{"compound": "alpha-quartz SiO2", "space_group": "P3221, trigonal", "method": "DFT-LDA", "remark": "doubtful: it includes the strain energy of another functional's geometry", "energy per atom referenced to the P6222 structure [meV atom⁻¹]": -21.11}